DFT results

DFT-r2SCAN predicts that Lu2MnPt2 in Cmmm has a heat of formation of -0.94 eV/atom.
r2SCAN+rVV10 predicts that (C<sub>2</sub>H<sub>10</sub>N<sub>2</sub>)(Br<sub>2</sub>)Br<sub>2</sub> in C2/m has a heat of formation of -0.37 eV/atom.
DFT-r2SCAN predicts that LiMn<sub>3</sub>O<sub>4</sub> in P-4m2 has a heat of formation of -2.02 eV/atom.
DFT-r2SCAN predicts that RbSrThF7 in P21/m has a heat of formation of -4.09 eV/atom.
DFT-r2SCAN gives Sr2Bi2O3Se2 in C2 a heat of formation of -1.80 eV/atom.
DFT-r2SCAN gives LaNi<sub>3</sub>CuZn in P-6m2 a heat of formation of -0.28 eV/atom.
DFT-r2SCAN predicts that NaRuO2F2 in I41md has a heat of formation of -1.85 eV/atom.
DFT-r2SCAN gives FeOCl-type TiNI a heat of formation of -1.36 eV/atom.
DFT-r2SCAN predicts that Mg<sub>2</sub>V<sub>3</sub>N<sub>5</sub> in P-1 has a heat of formation of -1.15 eV/atom.
DFT-PBE predicts that LiCuMnS2 in P-4m2 has a heat of formation of -0.71 eV/atom.
DFT-PBE gives K<sub>2</sub>MgTiSe<sub>4</sub> in Fddd a heat of formation of -1.22 eV/atom.
DFT-PBE gives RbGd<sub>3</sub>Cu<sub>2</sub>O<sub>6</sub> in R-3m a heat of formation of -2.42 eV/atom.
DFT-r2SCAN gives YPt5Al2 in I4/mmm a heat of formation of -1.14 eV/atom.
DFT-r2SCAN predicts that åkermanite-type Sr<sub>2</sub>CoSi<sub>2</sub>O<sub>7</sub> has a heat of formation of -2.92 eV/atom.
DFT-r2SCAN gives Sr<sub>2</sub>CuO<sub>2</sub>(CO<sub>3</sub>) in P-42<sub>1</sub>m a heat of formation of -2.20 eV/atom.
r2SCAN+D4 gives Bi2OS2 in P4/nmm a heat of formation of -0.78 eV/atom.
r2SCAN+U predicts that Mn<sub>2</sub>OBr<sub>2</sub> in I4/mmm has a heat of formation of -1.45 eV/atom.
r2SCAN+rVV10 gives ICl3 in P-1 a heat of formation of -0.35 eV/atom. In the lab, ICl3 (P-1) shows a formation enthalpy of -89.5 kJ/mol (298 K).
DFT-PBE predicts that NaGd2F7 in P-1 has a heat of formation of -3.77 eV/atom.
r2SCAN+rVV10 gives CsHgScF<sub>6</sub> in Pmmm a heat of formation of -3.07 eV/atom.
DFT-r2SCAN predicts that Lu<sub>3</sub>AsTe<sub>2</sub>Cl<sub>2</sub> in Cmmm has a heat of formation of -1.88 eV/atom.
DFT-r2SCAN predicts that RbNaNiAs<sub>2</sub> in Cmcm has a heat of formation of -0.51 eV/atom.
DFT-r2SCAN gives ordered K<sub>0.25</sub>Li<sub>0.75</sub>Br in P6<sub>3</sub>mc a heat of formation of -1.75 eV/atom.
DFT-r2SCAN predicts that HoRh<sub>2</sub>H<sub>2</sub> in P6/mmm has a heat of formation of -0.55 eV/atom.
DFT-PBE gives α-BaZn<sub>2</sub>As<sub>2</sub> in Pnma a heat of formation of -0.69 eV/atom.
DFT-PBE predicts that VCrOF5 in No. 4 has a heat of formation of -2.67 eV/atom.
r2SCAN+U gives Tl<sub>2</sub>CuFeF<sub>6</sub> in I4/mmm a heat of formation of -2.10 eV/atom.
DFT-PBE gives La<sub>2</sub>Mn<sub>2</sub>O<sub>3</sub>Se<sub>2</sub> in I4/mmm a heat of formation of -2.13 eV/atom.
DFT-PBE predicts that YO(OH) in P2<sub>1</sub>3 has a heat of formation of -2.59 eV/atom.
r2SCAN+U gives CoGaAl<sub>2</sub>O<sub>6</sub> in R3 (spin-unpolarized) a heat of formation of -2.52 eV/atom.
DFT-r2SCAN predicts that La2MnPdO6 in P21/c has a heat of formation of -2.60 eV/atom.
DFT-PBE gives Hf(TeO<sub>3</sub>)<sub>2</sub> in P2<sub>1</sub>/c a heat of formation of -1.82 eV/atom.